Simulation summary

[r2SCAN+U+rVV10] Ga3TiO6 (P-1): ρ = 5.43 g cm⁻³, formation energy with respect to competing phases = 24 meV atom⁻¹
[r2SCAN+rVV10] AcSbS3 (Pna2_1): ρ = 5.57 g cm⁻³, formation energy with respect to competing phases = 15 meV atom⁻¹, cohesive energy (E_coh) = 4.60 eV atom⁻¹
[r2SCAN+U] Fe2MoO6 (Cmc2_1): ρ = 3.78 g cm⁻³, formation energy with respect to competing phases = 108 meV atom⁻¹
[r2SCAN+U] Ni3HfO5 (Pc): ρ = 7.79 g cm⁻³, formation energy with respect to competing phases = 35 meV atom⁻¹
[r2SCAN+rVV10] IrPtSnSiSb (Cmc21): ρ = 11.33 g cm⁻³, formation energy with respect to competing phases = 173 meV atom⁻¹, cohesive energy (E_coh) = 5.37 eV atom⁻¹, D(EF) = 0.30 per eV per atom
[r2SCAN] VMnC (P4/nmm): ρ = 6.01 g cm⁻³, formation energy with respect to competing phases = 43 meV atom⁻¹, cohesive energy (E_coh) = 5.55 eV atom⁻¹, D(EF) = 0.35 per eV per atom
[r2SCAN] Co2NiIr3 (P-62m): ρ = 16.21 g cm⁻³, formation energy with respect to competing phases = 21 meV atom⁻¹, cohesive energy (E_coh) = 5.90 eV atom⁻¹, D(EF) = 0.66 per eV per atom
[r2SCAN] MnIrB (Amm2): ρ = 12.42 g cm⁻³, formation energy with respect to competing phases = 34 meV atom⁻¹, cohesive energy (E_coh) = 5.92 eV atom⁻¹, D(EF) = 0.29 per eV per atom
[r2SCAN+rVV10] Hf3P4 (P-3m1): ρ = 8.33 g cm⁻³, cohesive energy (E_coh) = 6.05 eV atom⁻¹, D(EF) = 0.287 per eV per atom
[r2SCAN+rVV10] CoNi2P (I-4): ρ = 8.24 g cm⁻³, formation energy with respect to competing phases = 47 meV atom⁻¹, cohesive energy (E_coh) = 4.96 eV atom⁻¹, D(EF) = 0.70 per eV per atom
[r2SCAN] LaCu5Si (C2/m): ρ = 7.32 g cm⁻³, formation energy with respect to competing phases = 31 meV atom⁻¹, cohesive energy (E_coh) = 4.27 eV atom⁻¹, D(EF) = 0.35 per eV per atom
[r2SCAN] Nb4CrMn2Be6 (R-3m): ρ = 5.98 g cm⁻³, formation energy with respect to competing phases = 97 meV atom⁻¹, cohesive energy (E_coh) = 4.58 eV atom⁻¹, D(EF) = 0.39 per eV per atom
[r2SCAN] WRe3N (P63mc): ρ = 19.41 g cm⁻³, formation energy with respect to competing phases = 77 meV atom⁻¹, cohesive energy (E_coh) = 7.19 eV atom⁻¹, D(EF) = 0.57 per eV per atom
[r2SCAN] Cu2ZrGeO6 (P1): ρ = 6.11 g cm⁻³, cohesive energy (E_coh) = 5.28 eV atom⁻¹
[r2SCAN+U+rVV10] BiCoMn2O6 (P42/n): ρ = 7.44 g cm⁻³, formation energy with respect to competing phases = 61 meV atom⁻¹, D(EF) = 0.07 per eV per atom
[r2SCAN] TiSiTe3 (P-1): ρ = 5.06 g cm⁻³, formation energy with respect to competing phases = 31 meV atom⁻¹, cohesive energy (E_coh) = 3.74 eV atom⁻¹
[r2SCAN] Ba2MnAlN3 (P2_1): ρ = 5.46 g cm⁻³, formation energy with respect to competing phases = 200 meV atom⁻¹, cohesive energy (E_coh) = 4.42 eV atom⁻¹
[r2SCAN+U] Na4MnO4 (P-421c): ρ = 2.98 g cm⁻³, formation energy with respect to competing phases = 103 meV atom⁻¹
[r2SCAN] NaTi2Ge2NOF18 (P-1): ρ = 3.04 g cm⁻³, formation energy with respect to competing phases = -13 meV atom⁻¹, cohesive energy (E_coh) = 4.47 eV atom⁻¹
[r2SCAN+rVV10] BiMg3O5 (P-1): ρ = 6.01 g cm⁻³, formation energy with respect to competing phases = 57 meV atom⁻¹, cohesive energy (E_coh) = 4.82 eV atom⁻¹
[r2SCAN+U] Bi2CoMnO6 (R3): ρ = 8.65 g cm⁻³, formation energy with respect to competing phases = 28 meV atom⁻¹
[r2SCAN+U] Co2MnSiO6 (R3): ρ = 5.28 g cm⁻³, formation energy with respect to competing phases = 50 meV atom⁻¹
[r2SCAN] ordered Ga0.5Al1.5O3 (I4_1/amd): ρ = 4.40 g cm⁻³, formation energy with respect to competing phases = -2 meV atom⁻¹, cohesive energy (E_coh) = 6.07 eV atom⁻¹
[r2SCAN+rVV10] Gd2PdAuSe5 (C2/m): ρ = 6.85 g cm⁻³, formation energy with respect to competing phases = 142 meV atom⁻¹, cohesive energy (E_coh) = 4.54 eV atom⁻¹, D(EF) = 0.02 per eV per atom